Simulation summary

compound	case	functional	remark	result
In vacancy in the interfacial region between Al₂O₃ and the As-terminated In₀.₅Ga₀.₅As(001) substrate	in In₀.₅Ga₀.₅As, 8.4 Å off interface 2, lower face (001) of In₀.₅Ga₀.₅As terminated by As against Al₂O₃, bonded to 4 As	TASK	one site in one model; a metastable level in HSE06; the defect moves or rebonds away from this site; the same calculation in HSE06 missed its lab check	energy of the +3/+2 transition level relative to the valence-band edge of In₀.₅Ga₀.₅As 0.00 eV
one F atom on suspended 1H-MoS₂ monolayer with a closest-spaced top–bottom pair of S vacancies	at the transition state for permeation	r2SCAN+rVV10	bonds of the sheet break open	ω_max of the guest (harmonic, fixed sheet) 486 cm^-1; harmonic frequency of the adsorbate's 2nd highest mode (frozen substrate) 460 cm^-1; 3rd highest harmonic frequency of the guest with the sheet frozen, imaginary given as negative -222 cm^-1
hydrogen-passivated Si(100)-2×1 surface with one hydrogen atom on each dimer atom	etch step (*Si)2(*SiH)SiH + HCl(g) → (*Si)(*SiH)SiHCl + *SiH (HCl breaking the Si-Si back bond; doped with P; P in place of a subsurface Si, two bonds from the site), cell area 1.18 nm²	r2SCAN+rVV10	this method missed its lab check on barriers; a state is metallic, and so sensitive to the k-mesh; for very heavy doping, and the dopant's effect is uncertain by about 0.1 eV; other bonds change too	Ea (from the adsorbed state) 1.34 eV; energy of the transition state with respect to the infinitely separated reactants 1.14 eV; reverse barrier from an intermediate 0.94 eV; overall reaction barrier, taken as the greatest climb from any state to one after it 1.34 eV
originally adsorbate-free amorphous HfO₂ following an uptake of 5.0 HBr per nm²	1.20 nm² supercell	r2SCAN+rVV10	a rebuilt layer, which a real surface needn't reach; one patch of a glass that a learned potential made	⟨q_Bader⟩, added H, CN_O = 1 0.61 e